transition-state theory on r²SCAN+rVV10 gives aniline adsorbed on amorphous SiO2 with 4.1 F per nm² (1.45 nm² cell, gas at 10 Pa) (remark: not checked against measurements; one patch of a glass that a learned potential made; the slab has a lower form) a lg θ$_{eq}$ for molecular adsorption at 250 °C, with no reactions considered of -6.9. rev-vdW-DF2 gives chain-C6 adsorbed on Si-terminated TaSi2(10-12) (chain-C6: a chain of bare carbon atoms) a net Bader charge of the adsorbate of -5.84 e, a change in work function due to adsorption of one adsorbate per 1.53 nm² of 0.02 eV and an ω$_{max}$ of the adsorbate (harmonic) of 1232 cm-1. HSE06 gives tetragonal Hf$_{2}$Al in I4/mcm (DFT-r2SCAN optimised crystal structure) a v$_{F}$ (Fermi-surface average) of 4.68 ×10⁵ m/s. r²SCAN with HSE06 band edges gives the Cu$_{\mathrm{C}}$ defect in cubic C in Fd$\bar{3}$m (remark: this method missed its lab check) a lowest thermodynamically stable charge state of -2 e. ωB97M-V//r²SCAN+rVV10 predicts that the reaction SiHCl3(g) → SiCl3* + H* (dissociative adsorption; SiCl3 goes to the Si atom and H to the Ge atom) at the two atoms of one dimer (bare Si and bare Ge) on otherwise H-covered Si(001)-2×1 (2.36 nm² cell) (remark: not checked against measurements) has a pre-reaction adsorption energy, negative when bound of -0.53 eV and an E$_{rxn}$ (product vs. separated reactants) of -2.35 eV. harmonic transition-state theory on r²SCAN+rVV10//rev-vdW-DF2 gives the reaction CHCHCHCHCHC* → CHCHCH* + CHCHC* on N/Ti-terminated TiN(100) (remark: the same calculation in rev-vdW-DF2 missed its lab check on barriers; the saddle has no imaginary mode on a rigid slab) a log10 of the rate constant of the forward reaction in s⁻¹ at 200 °C of -6.6, a log10 of the rate constant of the forward reaction in s⁻¹ at 300 °C of -3.3, a log10 of the rate constant of the forward reaction in s⁻¹ at 400 °C of -0.9 and a log10 of the site-normalized backward rate constant in s⁻¹ at unit coverages, 300 °C of 5.7. RPBE on r²SCAN+rVV10 geometries gives single Pd atom on free-standing ML 1T-ZrS$_{2}$ with a top-bottom S vacancy pair at the shortest possible separation (remark: the same calculation in r2SCAN+rVV10 missed its lab check; the empty opening is metastable) an adsorption energy at the most stable site, relative to the isolated atom (positive = bound) of 3.57 eV, an energy of the transition state for crossing the sheet, with the free atom as zero of -2.38 eV, an energy at the most stable site relative to an adatom on the pristine sheet of -0.77 eV and a transition-state energy for passing through the sheet, relative to an adatom on the pristine sheet of 0.42 eV. harmonic transition-state theory on r²SCAN+rVV10//rev-vdW-DF2 gives the elementary step H$_{2}$* → 2H* on Mo(110) in the presence of 1.7 (CH$_{3}$)$_{3}$CN* per nm² (in-plane cell area 1.75 nm²) (remark: the same calculation in rev-vdW-DF2 missed its lab check on clean surfaces' barriers) a log10 of the site-normalized backward rate constant in s⁻¹ at unit coverages, 300 °C of 2.7 and a log10 of the reactive sticking probability at 300 °C, assuming no blocking by the layer of 0.0. LC-ωPBE-D3(BJ)/SMD//B3LYP-D4 with no outer waters and a literature proton hydration energy gives the aqueous half-reaction [Au(C2O4)(H2O)2]⁺ + 2 e⁻ ⇌ [Au(C2O4)(H2O)]⁻ + H2O (ligand, in any protonation state: oxalate) (remark: the same calculation in ωB97M-V/SMD missed its lab check; the method's mean absolute error on like measurements is 0.44 V) an E°_red (vs. SHE) of 1.32 V. rev-vdW-DF2//r²SCAN+rVV10 gives SiH$_{4}$ on a β-Si$_{3}$N$_{4}$(0001) substrate with NH$_{2}$ and NH areal densities of 6.0 and 6.0 nm⁻², respectively (molecular adsorption, coverage 0.67 nm⁻²) (remark: not checked against measurements) an energy of adsorption, negative when adsorption is favorable of -0.18 eV. optB88-vdW//rev-vdW-DF2 gives cyclo[C(C(CH$_{2}$)(CH$_{3}$))CHCHC(CH$_{3}$)CHCH]* → cyclo[C(C(CH$_{2}$)$_{2}$)CHCHC(CH$_{3}$)CHCH]* + H* on Ru(10$\bar{1}$5) (remark: the same calculation in rev-vdW-DF2 missed its lab check) an activation energy from the adsorbed reactant of 0.51 eV and an E$_{TS}$ − E(gas-phase reactant) of -3.33 eV. r²SCAN+rVV10 predicts that ZrO$_{2}$ (Pca2₁) ((101) thin film under -2% biaxial strain) has an effective coordination of Zr atoms of 6.8, a mean interatomic distance from Zr to its bonded neighbors of 2.133 Å, an effective coordination of O atoms of 3.4 and a mean interatomic distance from O to its bonded neighbors of 2.131 Å. optB88-vdW//r²SCAN+rVV10 gives a full inhibitor layer of aniline (bound by aniline + OH* → C6H6N* + H2O) on hydroxylated hexagonal La2O3(0001), with 10.0 OH per nm² (1.20 nm² cell, 3.3 molecules per nm²) (remark: r2SCAN+rVV10 missed its lab check on layers' densities and losses; sensitive to the site; the full layer is unfavourable at 200 °C and 100 Pa; the slab has a lower form) a mean ΔE$_{rxn}$ per molecule of 0.32 eV and a re-adsorption reaction energy of the least strongly bound molecule of 0.60 eV. r2SCAN predicts that a Zn atom (neighbours O at 1.93, 1.97, 2.07 and 2.13 Å; nearest metal Ga at 2.91 Å) in a-InGaZnO$_{4}$ (cooling rate 3 K/ps) (quenched structure 1, no defects) (remark: not checked against measurements; a learned potential made the glass) has a Zn 1s BE shift (initial state only) vs. mean Zn BE of the defect-free film of 0.37 eV. LAK on r²SCAN geometries gives an In atom (neighbours O at 2.01, 2.06, 2.08 and 2.09 Å; nearest metal Ga at 3.20 Å; 2.88 Å from the defect) at interstitial H (charge 0; as H on metal; nearest metals Zn at 1.7 Å, Ga at 2.0 Å, In at 2.9 Å, In at 3.0 Å and Ga at 3.2 Å) in amorphous In-Ga-Zn oxide (In:Ga:Zn = 2:1:2) (remark: a learned potential made the glass; the structure isn't a minimum in HSE06; the isotropic part lacks core polarization; this form is never the stable one in HSE06) a ¹¹⁵In Fermi contact hyperfine coupling of -27.0 MHz, a principal ¹¹⁵In hyperfine coupling constant of least magnitude of -26.6 MHz, a principal value of A(¹¹⁵In) with the second-largest magnitude of -26.9 MHz and a principal ¹¹⁵In hyperfine coupling constant of greatest magnitude of -27.6 MHz. RPBE//r²SCAN+rVV10 gives the etch step (*Ge)2(*SiCl)SiCl → the surface without it + SiCl2(g) (SiCl2 leaving, with its neighbour's Cl; Ge in place of two of the site's Si neighbours) on (2×1) Si(100) with Cl on every dimer atom, one each (surface area of 1.18 nm² per cell) (remark: not checked against measurements; for the first to leave a perfect terrace) a ΔE$_{r}$ for forming the adsorbed products, before they desorb of 3.95 eV. RPBE//rev-vdW-DF2 gives the reaction Ni(CH3CH(CH3)NC(CH2)NCH(CH3)CH3)(iPr-amd)* → Ni(iPr-amd)* + CH3CH(CH3)NC(CH2)NCH(CH3)CH3* on Si-terminated NiSi2(111) (iPr-amd: N,N'-diisopropylacetamidinate) (remark: this method puts whole depositions too far uphill) a reaction energy with each species adsorbed separately of -2.03 eV. ωB97M-V/C-PCM//B3LYP-D4 gives the aqueous cleavage of the Si-N bond of Si(NH2)2(OH)-N(SiH3)2 (a cluster model of silicon nitride) by water (3 further explicit waters, in pure water, associative path) (remark: this method missed its lab check; probably overstates the barrier, as another protonated group would leave first; ωB97M-V's Si-N barriers are far below those from measured etch rates) a ΔG‡ at 25 °C (maximum rise in G from the reactants or any prior on- or off-path minimum) of 65.9 kJ/mol and a log10 k (Eyring, per bond, k in s⁻¹, 25 °C, pure water) of 1.3. PBEsol ΔSCF on r²SCAN+rVV10 geometries predicts that a C atom (bonded to 2 H and 2 C) of intact adsorbed EtCOOH on amorphous Al$_{2}$O$_{3}$ with 7.2 OH groups/nm² (coverage = 0.90/nm2) (remark: not checked against measurements; one small patch, and a learned potential made the glass; the surface is metastable, as it has a lower form) has a core-level C 1s binding-energy shift (relative to C bonded to 2 H and 2 C in gaseous EtCOOH) of -0.35 eV. HSE06 gives F on O's site in amorphous In-Ga oxide (In:Ga = 1:1) (at an O site originally bonded to Ga at 1.84 Å, Ga at 1.84 Å, In at 2.18 Å) (remark: a learned potential made the glass; not checked against measurements; one site in one model) a trap depth E$_{c}$ − E$_{t}$ (-1/+1) of -0.65 eV. PBEsol ΔSCF on r²SCAN+rVV10 geometries gives a C atom (bonded to 3 H and C) of intact adsorbed acetic acid on bare TiSi$_{2}$ (001) substrate (C54 phase) (coverage = 0.64/nm2) (remark: not checked against measurements; the thin slab distorts; the surface is metastable, as it has a lower form) an E$_{B}$(C 1s) + Φ(adsorbate-free surface) − E$_{B}$(C 1s, C bonded to 3 H and C in AcOH gas) of -2.26 eV. HSE06 (relaxed in HSE06) gives interstitial O$_{2}$ in amorphous Ga-Zn-O (Ga:Zn = 1:2) (site: beside a void, form at q = 0: triplet O$_{2}$, metal bonds: none on the first O, Zn at 2.48 Å on the second O) (remark: a learned potential made the glass; not checked against measurements, and a related check on crystals missed; one site in one model; includes a lasting rearrangement of the glass) a defect correlation energy U_eff of 0.06 eV. HSE06 on r²SCAN geometries gives an O atom (bonded to 2 In and 2 Zn; 3.58 Å from the defect) at an O vacancy (charge +2; the missing O was bonded to 4 In; nearest metals In at 2.3 Å, In at 2.3 Å, In at 2.3 Å, In at 2.5 Å and In at 3.3 Å) in a-InZnO (In:Zn = 1:1) (remark: such values missed their lab check; a learned potential made the glass; the structure isn't a minimum in HSE06; includes a lasting rearrangement of the glass) a C_Q (e²qQ/h) of ¹⁷O of 3.27 MHz. ωB97M-V//ωB97X-D3(BJ) gives the dissociation of gas-phase PtF$_{6}$⁺ into PtF$_{5}$⁺ and F (remark: not checked against measurements; far from the other functionals) a ΔE$_{diss}$(0 K) of 1.24 eV. LDA predicts that HfO$_{2}$ in the polar orthorhombic Pca2_1 structure with Mo replacing 12.5% of the cations and 6.25% of the cation sites left empty for charge compensation (σ = 0, Hf$_{26}$Mo$_{4}$O$_{64}$ SQS (one configuration), monodomain, direction 1 = longest axis, direction 3 = +P defined from the fluorite structure) (remark: not checked against measurements; uncertain, as one strain is very soft) has a d31 piezoelectric coefficient of -6.7 pm/V, a d32 piezoelectric coefficient of -4.4 pm/V, a d15 piezoelectric coefficient of -5.6 pm/V and a d24 piezoelectric coefficient of 9.2 pm/V. HSE06 on r²SCAN geometries predicts that a Zn atom (bonded to 5 O at 2.01 to 2.30 Å) in amorphous In-Ga-Zn oxide (In:Ga:Zn = 1:2:1) (defect-free, quenched sample 1) (remark: such values missed their lab check; a learned potential made the glass; the sign means little, as η is near 1) has a ⁶⁷Zn quadrupole coupling constant (C_Q) of -20.0 MHz. ωB97M-V//ωB97X-D3(BJ) predicts that the dissociative attachment of a free electron to SiH$_{2}$FI (gas phase, products SiH$_{2}$I⁻ and F) (remark: not checked against measurements) has a 0 K thermochemical threshold energy of 4.17 eV. ωB97X-D3(BJ) gives gaseous Fe(NO)⁺ (triplet, cation of: nitrosyliron) a zero-point energy of 0.183 eV. LAK on r²SCAN geometries gives an O atom (bonded to 2 In and 2 Zn; 2.86 Å from the defect) at an O vacancy (charge +2; the missing O was bonded to 2 In and 1 Zn; nearest metals In at 2.3 Å, Zn at 2.3 Å, In at 2.7 Å, Zn at 2.8 Å and Zn at 2.9 Å) in a-InZnO (In:Zn = 1:3) (remark: such values missed their lab check; a learned potential made the glass; the sign means little, as η is near 1) a C_Q (e²qQ/h) of ¹⁷O of -2.31 MHz. ωB97X-D3(BJ) gives gaseous WCp(CO)2(NO) (name: dicarbonyl(cyclopentadienyl)(nitrosyl)tungsten) a θ(Cp-W-N) of 131 degrees. PBEsol + defect scattering theory predicts that the Ta$_{\mathrm{Sc}}$ defect in cubic Al$_{3}$Sc in Pm$\bar{3}$m (remark: not checked against measurements) has a dilute-limit defect resistivity per at.% of 5.54 μΩ cm per at.%. rev-vdW-DF2 gives the reaction CH3NH* → CH2NH* + H* on Al-terminated RuAl(100) a stretched C-H bond length in the TS geometry (bond breaking) of 1.92 Å, an absolute value of the transition-state imaginary frequency, frozen slab of 400 cm-1, a Q$_{ads}$^TS (Bader, net) of -0.97 e and a ΔZPE‡ (forward) of -0.17 eV.